DFT results

## tetragonal CaMnC in P4/nmm
DFT-r2SCAN results
magnetic moment: 0.00 μB per atom

## hexagonal CuAuGa2O4 in P-6m2
DFT-r2SCAN results
magnetic moment: 0.00 μB per atom

## tetragonal AgMg2GaS4 in I-42m
DFT-r2SCAN results
magnetic moment: 0.00 μB per atom

## orthorhombic Nb4Au in Fmmm
DFT-r2SCAN results
magnetic moment: 0.00 μB per atom

## VPd in P4/mmm
DFT-PBEsol results
magnetic moment: 0.00 μB per atom

## trigonal SrCrReO6 in P312
DFT-r2SCAN results
magnetic moment: 0.00 μB per atom

## tetragonal HfNbN in P4/nmm
DFT-r2SCAN results
magnetic moment: 0.00 μB per atom

## triclinic La2W19O57 in P-1
DFT-r2SCAN results
magnetic moment: 0.00 μB per atom

## La2SbI2 in R-3m
rev-vdW-DF2 results
magnetic moment: 0.00 μB per atom

## tetragonal LaIrIn5 in P4/mmm
DFT-r2SCAN results
magnetic moment: 0.00 μB per atom

## HfTa3C4 in Pm-3m
DFT (LDA) results
magnetic moment: 0.00 μB per atom

## tetragonal AgInGeS4 in I-4
r²SCAN+rVV10 results
magnetic moment: 0.00 μB per atom

## tetragonal PZO in I4/m
HSEsol results
magnetic moment: 0.00 μB per atom

## hexagonal CaNi3Al2 in P6/mmm
r²SCAN+rVV10 results
magnetic moment: 0.00 μB per atom

## cubic MnAgSn in F-43m
DFT-r2SCAN results
magnetic moment: 1.41 μB per atom

## Dy4Ni3Ir in Pmm2
DFT-r2SCAN results
remark: 4f moments left out
magnetic moment: 0.00 μB per atom